First-principles data

compound  space group  case  experiment  method  remark  mean electron effective mass [m_e]
Li2TaNbO6  Amm2  +3% biaxial strain in the (100) plane  -  PBEsol  doubtful  2.81
monoclinic CdAlS<sub>2</sub>Cl  P2/m  cell parameters taken from CdScS<sub>2</sub>Cl  -  LDA  -  0.18
monoclinic GeSn<sub>2</sub>N<sub>4</sub>  P2<sub>1</sub>/m  -  -  LDA  -  0.15
ScInN2  R-3m  +3% uniaxial strain along [1-100]  -  PBE  -  0.21
tetragonal Pb<sub>2</sub>HfSnO<sub>6</sub>  P4/mmm  -  -  r2SCAN+rVV10  -  0.29
rhombohedral ordered Si<sub>0.5</sub>Ge<sub>0.5</sub>  R-3m  biaxially strained by -0.75% in the (0001) plane  -  PW91  -  0.27
tetragonal BaSnTi<sub>2</sub>O<sub>6</sub>  P4mm  -  -  PBE  -  0.88
orthorhombic ordered Hf<sub>0.5</sub>Ti<sub>0.5</sub>O<sub>2</sub>  Pmmn  -  -  PBE  -  0.98
zincblende carborundum  -  -  electron mass 0.31 m_e (zincblende)  PW91  -  0.29
orthorhombic ordered Hf<sub>0.5</sub>Zr<sub>0.5</sub>O<sub>2</sub>  Pmmn  biaxially strained by -1% in the (001) plane  -  PBEsol  -  0.92
tetragonal Ba<sub>2</sub>ZrPbO<sub>6</sub>  P4/mmm  biaxially strained by +2.4% in the (001) plane  -  rSCAN  -  0.22
tetragonal BaLi<sub>2</sub>SnSe<sub>4</sub>  P-42c  -  -  PBE  -  0.22
K4PbCS  R3m  -  -  PBE+D3(BJ)  -  1.81
orthorhombic La<sub>2</sub>YAl<sub>3</sub>O<sub>9</sub>  Cmmm  (001) in-plane biaxial strain of +2.4%, no out-of-plane cell relaxation  -  PBEsol  -  0.51
GeSiO4  P21  at 2 GPa  -  PBEsol  -  0.53
monoclinic silver orthovanadate  C2/c  biaxially strained by -0.75% in the (001) plane  -  PBEsol  doubtful  1.24
ScGaN2  Cm  -  -  RPBE  -  0.28
trigonal ordered AlSe<sub>0.75</sub>S<sub>0.25</sub>  P3m1  -  -  optB88-vdW  -  0.50
trigonal MgCdZn<sub>2</sub>O<sub>4</sub>  P3m1  (0001) in-plane biaxial strain of +1.5%, no out-of-plane cell relaxation  -  PBEsol  -  0.14
orthorhombic HfMoO<sub>5</sub>  Pmn2<sub>1</sub>  at 6 GPa  -  PBEsol  -  0.98
tetragonal BaSrZr<sub>2</sub>O<sub>6</sub>  P4/mmm  biaxially strained by +3.6% in the (001) plane  -  r2SCAN  -  0.55
monoclinic Mg<sub>2</sub>CdZnSe<sub>4</sub>  Cm  -  -  PBE  -  0.14
W2Mo2S7Se  P3m1  +2% biaxial strain in the (0001) plane  -  LDA  doubtful: the gap is so narrow that the bands may be inverted  0.61
rhombohedral InAlO<sub>3</sub>  R3c  -  -  r2SCAN  -  0.31